According to PBEsol, Mn2V3GaS8 (R-3m) (remark: not the ground state) has a lowest ω_opt(Γ) (< 0 if imaginary) of -193.9 1/cm.
At the PBEsol level, La2InTe (R-3m) shows a lowest ω_opt(Γ) (< 0 if imaginary) of 92.86 1/cm.
According to PBEsol, AuRhSe2 (P6_3/mmc) has a lowest ω_opt(Γ) (< 0 if imaginary) of 20.31 1/cm.
At the PET-OMAD-S (machine-learned potential) level, Mg3Cd2ZnTe6 (P-4m2) shows a lowest ω_opt(Γ) (< 0 if imaginary) of 25.49 1/cm.
According to rVV10, C6H6N2O2Te (P-1) (at p = 1.5 GPa) has a lowest ω_opt(Γ) (< 0 if imaginary) of 40.39 1/cm.
At the HSE06+D3(BJ) level, C4H3BrN2 (P2_1/c) (at p = 1 GPa) shows a lowest ω_opt(Γ) (< 0 if imaginary) of 27.45 1/cm.
According to EAM (force field), Fe3Pt (Immm) has a lowest ω_opt(Γ) (< 0 if imaginary) of 107.3 1/cm.
At the r²SCAN+D3(BJ) level, H5PCl2 (Imm2) shows a lowest ω_opt(Γ) (< 0 if imaginary) of 10.67 1/cm.
At the SevenNet-0 (machine-learned potential) level, MgLa3O (Pmmm) shows a lowest ω_opt(Γ) (< 0 if imaginary) of -139.8 1/cm.
At the PET-OMAD-S+D3(BJ) (machine-learned potential) level, Al2SeSCl2 (Pm) shows a lowest ω_opt(Γ) (< 0 if imaginary) of 55.16 1/cm.
According to LDA, LiCuSe (P6_3/mmc) (remark: doubtful: it relaxed to a cell whose proportions differ from the given one's by over 8%) has a lowest ω_opt(Γ) (< 0 if imaginary) of -110.3 1/cm.
According to PET-OMat-S (machine-learned potential), BaZn2Si (Pmmn) has a lowest ω_opt(Γ) (< 0 if imaginary) of 73.43 1/cm.